r2SCAN+rVV10 gives La2Ni2Se5 (Pbam) a volume of 23 Å³ per atom.

r2SCAN+rVV10 gives GaS2 (P2_1, monoclinic) a volume of 24 Å³ per atom.

r2SCAN meta-GGA predicts that Ni13Hg15O28 (P-3, trigonal) has a formation energy of -0.7 eV per atom.

r2SCAN+rVV10 gives CuAg2PO4 (P2_1, monoclinic) a volume of 12 Å³ per atom.

r2SCAN meta-GGA gives Hf3Al2N5 (C2/m, monoclinic) a formation energy of -1.5 eV per atom.

r2SCAN meta-GGA predicts that a CoFe4Nb2Zr(12-32) slab (R3m, rhombohedral) has a surface energy of 2.5 J/m².

r2SCAN+rVV10 predicts that YAu3O6 (C2/c) has a density of 9.70 g/cm³, an energy above competing phases of -8 meV/atom and a cohesive energy of 4.45 eV/atom.

r2SCAN meta-GGA gives Mn3V2Ge (P-3m1, trigonal) a density of 6.91 g/cm³, an energy above competing phases of -34 meV/atom, a cohesive energy of 4.10 eV/atom and a states at Fermi level of 0.20 per eV per atom.

r2SCAN meta-GGA predicts that Ag3HSe2O8 (Cc, monoclinic) has a density of 5.40 g/cm³, an energy above competing phases of 26 meV/atom and a cohesive energy of 3.34 eV/atom.

r2SCAN meta-GGA gives MgLiH3 (R3c, rhombohedral) a bulk modulus of 41 GPa.

r2SCAN meta-GGA gives Ir2RuMn3Si3 (Amm2, orthorhombic) a formation energy of -0.6 eV per atom.

r2SCAN meta-GGA gives Zr3SrCS5 (Cmcm, orthorhombic) a volume of 26 Å³ per atom.

r2SCAN meta-GGA predicts that Al2NbTi2 (Pnma, orthorhombic) has a largest atomic moment of 0.42 μB, a magnetisation of 0.00 T, a size of the spin polarisation at Fermi level of 0.00 % and a lead of parallel spins over the best other order of -8 meV per magnetic atom.

In the lab, InTe (I4/mcm) shows a formation enthalpy of -0.373 eV/atom (298 K). r2SCAN+rVV10 gives InTe (Pnnm, orthorhombic) a formation energy of -0.4 eV per atom.

r2SCAN+rVV10 gives chalcopyrite SnZnN2 a bulk modulus of 156 GPa.

r2SCAN meta-GGA gives SnZnSrSe4 (Pnnm, orthorhombic) a net magnetic moment of 0.0 μB per atom.

r2SCAN meta-GGA gives Mo2TaC2 (R-3m, rhombohedral) a theoretical band gap of 0.0 eV.

HSE06 hybrid DFT predicts that MoAl3Si2O10 (Pm, monoclinic) has a theoretical least direct gap of 3.50 eV.

r2SCAN+U predicts that Co2Fe6VO20P3 (Pm, monoclinic) has a bulk modulus of 131 GPa.

HSE06 hybrid DFT gives Mn2KAsTe (I4mm, tetragonal) a theoretical least direct gap of 1.87 eV and a theoretical band gap with spin-orbit coupling of 1.69 eV.

r2SCAN meta-GGA gives TiAl3N4 (P-43m, cubic) a net magnetic moment of 0.1 μB per atom.

r2SCAN+U gives ZnFeInO4 (P-6m2) a volume of 12 Å³ per atom.

r2SCAN meta-GGA predicts that a Nb2O3(101) slab (C2/c, monoclinic) has a surface energy of 1.2 J/m².

r2SCAN meta-GGA gives ZrAgNS (Pmn2_1, orthorhombic) a formation energy of -1.2 eV per atom.

r2SCAN+rVV10 predicts that Ge3S5 (Cmcm, orthorhombic) has a theoretical band gap of 1.8 eV.

r2SCAN meta-GGA predicts that Sc2MoN4 (P3m1) has a volume of 11 Å³ per atom.

HSE06 hybrid DFT predicts that CuF2·2H2O (Pna2_1, orthorhombic) has a theoretical least direct gap of 4.75 eV.

DFT (PBEsol) predicts that Pd6Ni2Te (I4/mmm, tetragonal) has a theoretical band gap of 0.0 eV.

r2SCAN+rVV10 gives Re2MoNaO6 (P-1, triclinic) a volume of 12 Å³ per atom.

r2SCAN meta-GGA predicts that Ba3YWAs5 (P-1) has a formation energy of -1.1 eV per atom.

r2SCAN meta-GGA predicts that OsAlCa2O6 (P2_1/c, monoclinic) has a net magnetic moment of 0.0 μB per atom.

HSE06 hybrid DFT predicts that CdLaLiTeO6 (R3, rhombohedral) has a theoretical least direct gap of 4.36 eV and a theoretical band gap with spin-orbit coupling of 4.26 eV.